Formula; Space group; Functional; Calculated bandgap [eV]
Cd4S3Se; Pmn21; r2SCAN0; 2.93
LuAgSe2; P-421m; HSE; 1.95
MnFe; Pmma; PBEsol+SOC; 0.00
ordered Sn0.5Ge0.125Si0.375; Cm; GGA-PBEsol; 0.00